Simulation summary

rosiaite-type SrSb₂O₆ | Boltzmann equation in r2SCAN | r2SCAN BTE coherent share of κ_lat at 300 K: 1.93 % | κ_L,max/κ_L,min at 300 K (r2SCAN, BTE): 2.66 | lattice contribution to the thermal conductivity along the least conducting axis at 300 K, calculated by solving the BTE with the r²SCAN functional: 4.90 W/m·K | average relative linewidth ⟨Γ/ω⟩ at 300 K from the r2SCAN phonon Boltzmann equation: 0.96 % | r2SCAN direction-averaged lattice thermal conductivity κ_L at 300 K: 10.31 W/m·K
orthorhombic Y₃CoO₆ (space group Cmc2₁) | Boltzmann equation in r2SCAN | r2SCAN BTE coherent share of κ_lat at 300 K: 12.69 % | mean fractional phonon linewidth ⟨Γ/ω⟩ at T = 300 K from r²SCAN: 2.6 %
trigonal GaAlN₂ (space group P3m1) | Boltzmann equation in r2SCAN | r2SCAN BTE coherent share of κ_lat at 300 K: 0.03 % | κ_L,max/κ_L,min at 300 K (r2SCAN, BTE): 1.61 | lattice contribution to the thermal conductivity along the least conducting axis at 300 K, calculated by solving the BTE with the r²SCAN functional: 132.65 W/m·K | average relative linewidth ⟨Γ/ω⟩ at 300 K from the r2SCAN phonon Boltzmann equation: 0.31 % | r2SCAN direction-averaged lattice thermal conductivity κ_L at 300 K: 186.3 W/m·K
tetragonal LaZnPO (space group P4/nmm) | Boltzmann equation in r2SCAN | r2SCAN BTE coherent share of κ_lat at 300 K: 1.68 % | κ_L,max/κ_L,min at 300 K (r2SCAN, BTE): 2.69 | lattice thermal conductivity along the least conductive direction at 300 K (r2SCAN): 3.73 W/m·K | average relative linewidth ⟨Γ/ω⟩ at 300 K from the r2SCAN phonon Boltzmann equation: 2.04 % | lattice thermal conductivity (κ_xx + κ_yy + κ_zz)/3 at 300 K (r2SCAN, BTE): 7.95 W/m·K